Computed values

compound  case  method  remark  result
bare monoclinic ZrO2(-111)  ordered monolayer of the carboxylic acid C13H10O2 (R-COOH → RCOO* + H*, R = biphenyl-4-yl, H* on a surface anion), 2.25 molecules per nm², 1 per cell  r2SCAN+rVV10 on rev-vdW-DF2 geometries  this kind of calculation missed its lab check; such changes were mostly too negative  coating-induced vacuum level shift without band bending -1.09 eV
unmodified RuAl (110) surface  ordered monolayer of the carboxylic acid C7H6O2 (R-COOH → RCOO* + ½ H2, R = phenyl), areal density 3.99 nm⁻², 2-molecule supercell  BEEF-vdW on rev-vdW-DF2 geometries  this kind of calculation missed its lab check; r2SCAN+rVV10's magnetism here may be an artefact; such changes were mostly too negative  work function shift ΔΦ on coating -1.42 eV
H/Si(111) (1 ML, on-top sites)  ordered monolayer of the alkene C13H27N (Si-H* + R-CH=CH2 → Si-CH2CH2R*, R = 11-aminoundecyl), areal density 5.21 nm⁻², 2-molecule supercell  BEEF-vdW on rev-vdW-DF2 geometries  this kind of calculation missed its lab check; such changes were mostly too negative  coating-induced vacuum level shift without band bending -1.67 eV
clean Rh(111)  ordered monolayer of the alkyne C10H18 (R-C≡CH → RCC* + ½ H2, R = octyl), areal density 4.02 nm⁻², 1-molecule supercell  BEEF-vdW on rev-vdW-DF2 geometries  this kind of calculation missed its lab check; such changes were mostly too negative  work function shift ΔΦ on coating -1.33 eV
(0001) face of beta-Si3N4 covered with 6.0 OH and 6.0 NH per nm²  ordered monolayer of the silanetriol C11H27NO3Si (O-H* + R-Si(OH)3 → O-Si(OH)2R* + H2O, R = 11-aminoundecyl), areal density 2 nm⁻², 1-molecule supercell  optB88-vdW on rev-vdW-DF2 geometries  this kind of calculation missed its lab check; such changes were mostly too negative; the silanes aren't cross-linked  coating-induced vacuum level shift without band bending -1.36 eV
bare La2O3(0001) in its hexagonal polymorph  ordered monolayer of C6H6O (R-OH → RO* + H*, R = phenyl, H* on a surface anion), areal density 3.74 nm⁻², 2-molecule supercell  optB88-vdW on rev-vdW-DF2 geometries  this kind of calculation missed its lab check; such changes were mostly too negative; includes a rearrangement of the surface  coating-induced vacuum level shift without band bending -0.72 eV
clean Ir(111)  ordered monolayer of the phosphonic acid C11H26NO3P (R-PO(OH)2 → RPO3H* + ½ H2, R = 11-aminoundecyl), areal density 5.24 nm⁻², 1-molecule supercell  BEEF-vdW on rev-vdW-DF2 geometries  this kind of calculation missed its lab check; such changes were mostly too negative  work function shift ΔΦ on coating -2.83 eV
clean Cu(100)  ordered monolayer of the phosphonic acid C11H23O3P (R-PO(OH)2 → RPO3H* + ½ H2, R = undec-10-enyl), areal density 4.51 nm⁻², 2-molecule supercell  rev-vdW-DF2  this kind of calculation missed its lab check; such changes were mostly too negative  work function shift ΔΦ on coating -0.59 eV
bare Pt(111)  ordered monolayer of the phosphonic acid C10H6F17O3P (R-PO(OH)2 → RPO3* + H2, R = 1H,1H,2H,2H-perfluorodecyl), 3.75 molecules per nm², 1 per cell  r2SCAN+rVV10 on rev-vdW-DF2 geometries  this kind of calculation missed its lab check; such changes were mostly too negative  work function shift ΔΦ on coating 0.71 eV
clean Ni(111)  ordered monolayer of the thiol C11H22S (R-SH → RS* + ½ H2, R = undec-10-enyl), areal density 5.5 nm⁻², 2-molecule supercell  r2SCAN+rVV10 on rev-vdW-DF2 geometries  this kind of calculation missed its lab check; such changes were mostly too negative  work function shift ΔΦ on coating -1.28 eV
clean Ta(110)  ordered monolayer of the carboxylic acid C3H6O2 (R-COOH → RCOO* + ½ H2, R = ethyl), areal density 5.21 nm⁻², 2-molecule supercell  BEEF-vdW on rev-vdW-DF2 geometries  this kind of calculation missed its lab check; such changes were mostly too negative; a carboxylate has bent over, and binds through its carbon too  work function shift ΔΦ on coating -1.17 eV
clean Ag(111)  ordered monolayer of the phosphonic acid C11H23O3P (R-PO(OH)2 → RPO3H* + ½ H2, R = undec-10-enyl), areal density 4.63 nm⁻², 1-molecule supercell  BEEF-vdW on rev-vdW-DF2 geometries  this kind of calculation missed its lab check; such changes were mostly too negative  work function shift ΔΦ on coating -0.21 eV
bare rutile TiO2(110)  ordered monolayer of the thiol C6H6S (R-SH → RS* + H*, R = phenyl, H* on a surface anion), areal density 2.61 nm⁻², 1-molecule supercell  rev-vdW-DF2  this kind of calculation missed its lab check; sensitive to the slab's thickness; such changes were mostly too negative  coating-induced vacuum level shift without band bending -0.55 eV
clean Re(0001)  ordered monolayer of the phosphonic acid C4H11O3P (R-PO(OH)2 → RPO3H* + ½ H2, R = butyl), areal density 3.81 nm⁻², 1-molecule supercell  BEEF-vdW on rev-vdW-DF2 geometries  this kind of calculation missed its lab check; such changes were mostly too negative  work function shift ΔΦ on coating -2.37 eV
bare tetragonal SrTiO3(001), SrO-ended  ordered monolayer of the amine C6H7N (R-NH2 → RNH2*, R = phenyl), areal density 4.95 nm⁻², 3-molecule supercell  rev-vdW-DF2  this kind of calculation missed its lab check; such changes were mostly too negative; protons moved, so the layer isn't quite the equation's product  coating-induced vacuum level shift without band bending 1.60 eV
hydroxylated α-Al2O3(0001) (15.3 bridging OH/nm²)  ordered monolayer of the aminosilane C15H36N2Si (O-H* + R-SiMe2(NMe2) → O-SiMe2R* + HNMe2, R = 11-aminoundecyl), areal density 3.41 nm⁻², 2-molecule supercell  optB88-vdW on rev-vdW-DF2 geometries  this kind of calculation missed its lab check; such changes were mostly too negative  coating-induced vacuum level shift without band bending 0.63 eV
unmodified NiAl (110) surface  ordered monolayer of the amine C18H39N (R-NH2 → RNH2*, R = octadecyl), areal density 4.33 nm⁻², 1-molecule supercell  BEEF-vdW on rev-vdW-DF2 geometries  this kind of calculation missed its lab check; such changes were mostly too negative  work function shift ΔΦ on coating -2.87 eV
clean Au(111)  ordered monolayer of the phosphonic acid C11H23O3P (R-PO(OH)2 → RPO3H* + ½ H2, R = undec-10-enyl), areal density 3.43 nm⁻², 1-molecule supercell  r2SCAN+rVV10 on rev-vdW-DF2 geometries  this kind of calculation missed its lab check; such changes were mostly too negative; without the herringbone reconstruction  work function shift ΔΦ on coating -0.51 eV
clean W(110)  ordered monolayer of the sulfonic acid C18H38O3S (R-SO3H → RSO3* + ½ H2, R = octadecyl), areal density 4.72 nm⁻², 1-molecule supercell  rev-vdW-DF2  this kind of calculation missed its lab check; such changes were mostly too negative; its size may be too small, as electrons may leak into the layer  work function shift ΔΦ on coating -3.45 eV
bare AlN(10-10)  ordered monolayer of the carboxylic acid C3H6O2 (R-COOH → RCOO* + H*, R = ethyl, H* on a surface anion), 2.59 molecules per nm², 2 per cell  BEEF-vdW on rev-vdW-DF2 geometries  this kind of calculation missed its lab check; such changes were mostly too negative  coating-induced vacuum level shift without band bending -1.54 eV
bare WC(0001), ending in W  ordered monolayer of the phosphonic acid C18H39O3P (R-PO(OH)2 → RPO3H* + ½ H2, R = octadecyl), areal density 4.55 nm⁻², 1-molecule supercell  optB88-vdW on rev-vdW-DF2 geometries  this kind of calculation missed its lab check; such changes were mostly too negative; noisy by about 0.05 eV  work function shift ΔΦ on coating -2.86 eV
Ta-terminated (0001) face of θ-TaN  ordered monolayer of the carboxylic acid C7H6O2 (R-COOH → RCOO* + ½ H2, R = phenyl), areal density 3.84 nm⁻², 2-molecule supercell  r2SCAN+rVV10 on rev-vdW-DF2 geometries  this kind of calculation missed its lab check; such changes were mostly too negative; a carboxylate has bent over, and binds through its carbon too; a ring has leant over, and binds through its carbons  work function shift ΔΦ on coating -1.89 eV
unmodified MgO (100) surface  ordered monolayer of the sulfonic acid C10H5F17O3S (R-SO3H → RSO3* + H*, R = 1H,1H,2H,2H-perfluorodecyl, H* on a surface anion), areal density 3.25 nm⁻², 2-molecule supercell  optB88-vdW on rev-vdW-DF2 geometries  this kind of calculation missed its lab check; such changes were mostly too negative  coating-induced vacuum level shift without band bending 1.65 eV
bare rutile SnO2(110)  ordered monolayer of the amine C10H6F17N (R-NH2 → RNH2*, R = 1H,1H,2H,2H-perfluorodecyl), areal density 2.33 nm⁻², 1-molecule supercell  rev-vdW-DF2  this kind of calculation missed its lab check; sensitive to the slab's thickness; such changes were mostly too negative  coating-induced vacuum level shift without band bending -1.42 eV